- (101)-oriented alpha-cristobalite SiO2 with 4.9 Q3 Si-OH surface sites per nm², band of the scissor of CH2 bonded to C and N (mixed with the scissor of CH2 bonded to two C; 3 modes per cell) at the reacting site after the step O-H* + SiMe3(NC4H8) → O-SiMe2(NC4H8)* + CH4, simulation cell of 1.6 nm²: DFT (PBEsol) (remark: not checked against measurements; the product may have lower forms) IR band intensity per simulation cell (electric field along the surface normal) 6.0 km/mol